Relaxed structures from a DFT study of the step OMe* + H* → MeOH (earlier: MeOH dissociates at a bond to H) on bare Rh(111)

They can include metastable forms, forms that only their symmetry keeps from distorting, and reference structures, such as a clean host or a free molecule. Many lattices were held, and may come from another functional. Learned potentials proposed many of the starting structures, and made any amorphous part.

A slab (1 C, 4 H, 1 O and 64 Rh atoms), relaxed in r2SCAN+rVV10 with the first 32 atoms held:
70
Lattice="10.7142 0 0 -5.3571 9.2788 0 0 0 20" pbc="T T F"
Rh 0 1.546 4.75
Rh 2.679 1.546 4.75
Rh 5.357 1.546 4.75
Rh 8.036 1.546 4.75
Rh -1.339 3.866 4.75
Rh 1.339 3.866 4.75
Rh 4.018 3.866 4.75
Rh 6.696 3.866 4.75
Rh -2.679 6.186 4.75
Rh 0 6.186 4.75
Rh 2.679 6.186 4.75
Rh 5.357 6.186 4.75
Rh -4.018 8.506 4.75
Rh -1.339 8.506 4.75
Rh 1.339 8.506 4.75
Rh 4.018 8.506 4.75
Rh 1.339 0.773 6.937
Rh 4.018 0.773 6.937
Rh 6.696 0.773 6.937
Rh 9.375 0.773 6.937
Rh 0 3.093 6.937
Rh 2.679 3.093 6.937
Rh 5.357 3.093 6.937
Rh 8.036 3.093 6.937
Rh -1.339 5.413 6.937
Rh 1.339 5.413 6.937
Rh 4.018 5.413 6.937
Rh 6.696 5.413 6.937
Rh -2.679 7.732 6.937
Rh 0 7.732 6.937
Rh 2.679 7.732 6.937
Rh 5.357 7.732 6.937
Rh 2.676 0.029 9.137
Rh 5.352 0.006 9.093
Rh 8.03 0.005 9.093
Rh 10.709 0.005 9.092
Rh 1.338 2.322 9.08
Rh 4.013 2.321 9.088
Rh 6.687 2.324 9.099
Rh 9.369 2.32 9.092
Rh -2.681 4.643 9.089
Rh 0.022 4.629 9.132
Rh 2.677 4.64 9.084
Rh 5.33 4.624 9.148
Rh -1.343 6.96 9.092
Rh 1.339 6.964 9.092
Rh 4.014 6.958 9.094
Rh 6.691 6.96 9.09
Rh -0.043 1.532 11.246
Rh 2.669 6.236 11.25
Rh 2.656 1.508 11.298
Rh 5.39 1.506 11.277
Rh 8.042 1.545 11.259
Rh -1.351 3.873 11.252
Rh 1.284 3.894 11.292
Rh 4.014 3.907 11.333
Rh 6.733 3.887 11.281
Rh -2.682 6.195 11.251
Rh -0.011 6.199 11.256
Rh 5.354 6.214 11.259
Rh -4.027 8.503 11.253
Rh -1.342 8.503 11.256
Rh 1.331 8.509 11.254
Rh 4.016 8.507 11.254
H 5.409 3.098 12.24
O 2.6 3.093 12.718
C 2.599 3.088 14.146
H 1.714 2.55 14.497
H 3.506 2.587 14.495
H 2.578 4.121 14.504

A slab (1 C, 4 H, 1 O and 64 Rh atoms), relaxed in rev-vdW-DF2 with the first 32 atoms held:
70
Lattice="10.7142 0 0 -5.3571 9.2788 0 0 0 20" pbc="T T F"
Rh 0 1.546 4.75
Rh 2.679 1.546 4.75
Rh 5.357 1.546 4.75
Rh 8.036 1.546 4.75
Rh -1.339 3.866 4.75
Rh 1.339 3.866 4.75
Rh 4.018 3.866 4.75
Rh 6.696 3.866 4.75
Rh -2.679 6.186 4.75
Rh 0 6.186 4.75
Rh 2.679 6.186 4.75
Rh 5.357 6.186 4.75
Rh -4.018 8.506 4.75
Rh -1.339 8.506 4.75
Rh 1.339 8.506 4.75
Rh 4.018 8.506 4.75
Rh 1.339 0.773 6.937
Rh 4.018 0.773 6.937
Rh 6.696 0.773 6.937
Rh 9.375 0.773 6.937
Rh 0 3.093 6.937
Rh 2.679 3.093 6.937
Rh 5.357 3.093 6.937
Rh 8.036 3.093 6.937
Rh -1.339 5.413 6.937
Rh 1.339 5.413 6.937
Rh 4.018 5.413 6.937
Rh 6.696 5.413 6.937
Rh -2.679 7.732 6.937
Rh 0 7.732 6.937
Rh 2.679 7.732 6.937
Rh 5.357 7.732 6.937
Rh 2.675 0.027 9.144
Rh 5.352 0.006 9.103
Rh 8.03 0.005 9.104
Rh 10.709 0.005 9.103
Rh 1.336 2.323 9.095
Rh 4.013 2.322 9.101
Rh 6.688 2.324 9.11
Rh 9.368 2.321 9.102
Rh -2.681 4.643 9.099
Rh 0.018 4.631 9.141
Rh 2.677 4.641 9.098
Rh -1.343 6.962 9.102
Rh 1.337 6.964 9.103
Rh 4.014 6.96 9.105
Rh 6.691 6.961 9.101
Rh 5.332 4.627 9.155
Rh -0.039 1.534 11.266
Rh 2.658 1.511 11.31
Rh 5.386 1.509 11.293
Rh 8.04 1.546 11.276
Rh -1.351 3.873 11.27
Rh 1.289 3.893 11.306
Rh 4.014 3.905 11.345
Rh 6.73 3.887 11.297
Rh -2.681 6.195 11.269
Rh -0.01 6.201 11.275
Rh 2.671 6.231 11.269
Rh 5.356 6.212 11.278
Rh -4.025 8.503 11.27
Rh -1.341 8.504 11.273
Rh 1.333 8.509 11.27
Rh 4.017 8.508 11.271
H 5.412 3.098 12.282
O 2.6 3.092 12.75
C 2.599 3.087 14.184
H 1.708 2.545 14.539
H 3.514 2.583 14.536
H 2.578 4.128 14.545

A slab (1 C, 4 H, 1 O and 64 Rh atoms), relaxed in PBEsol with the first 32 atoms held:
70
Lattice="10.7142 0 0 -5.3571 9.2788 0 0 0 20" pbc="T T F"
Rh 0 1.546 4.75
Rh 2.679 1.546 4.75
Rh 5.357 1.546 4.75
Rh 8.036 1.546 4.75
Rh -1.339 3.866 4.75
Rh 1.339 3.866 4.75
Rh 4.018 3.866 4.75
Rh 6.696 3.866 4.75
Rh -2.679 6.186 4.75
Rh 0 6.186 4.75
Rh 2.679 6.186 4.75
Rh 5.357 6.186 4.75
Rh -4.018 8.506 4.75
Rh -1.339 8.506 4.75
Rh 1.339 8.506 4.75
Rh 4.018 8.506 4.75
Rh 1.339 0.773 6.937
Rh 4.018 0.773 6.937
Rh 6.696 0.773 6.937
Rh 9.375 0.773 6.937
Rh 0 3.093 6.937
Rh 2.679 3.093 6.937
Rh 5.357 3.093 6.937
Rh 8.036 3.093 6.937
Rh -1.339 5.413 6.937
Rh 1.339 5.413 6.937
Rh 4.018 5.413 6.937
Rh 6.696 5.413 6.937
Rh -2.679 7.732 6.937
Rh 0 7.732 6.937
Rh 2.679 7.732 6.937
Rh 5.357 7.732 6.937
Rh 2.676 0.029 9.112
Rh 5.353 0.005 9.072
Rh 8.03 0.005 9.074
Rh 10.709 0.005 9.072
Rh 1.337 2.322 9.065
Rh 4.013 2.321 9.072
Rh 6.689 2.324 9.079
Rh 9.368 2.321 9.072
Rh -2.68 4.644 9.069
Rh 0.021 4.63 9.108
Rh 2.677 4.641 9.067
Rh 5.33 4.625 9.121
Rh -1.343 6.961 9.073
Rh 1.337 6.964 9.072
Rh 4.014 6.96 9.074
Rh 6.691 6.96 9.072
Rh -0.041 1.532 11.205
Rh 5.39 1.507 11.232
Rh 8.042 1.545 11.217
Rh -1.35 3.874 11.21
Rh 1.293 3.89 11.246
Rh 6.731 3.886 11.235
Rh -2.681 6.194 11.21
Rh -0.01 6.2 11.213
Rh 2.671 6.232 11.207
Rh 5.355 6.212 11.214
Rh -4.025 8.502 11.21
Rh -1.34 8.503 11.212
Rh 1.333 8.508 11.211
Rh 4.017 8.507 11.211
Rh 2.658 1.511 11.251
Rh 4.013 3.9 11.284
H 5.41 3.096 12.194
O 2.605 3.09 12.667
C 2.604 3.087 14.093
H 3.518 2.582 14.449
H 1.712 2.545 14.45
H 2.582 4.128 14.457
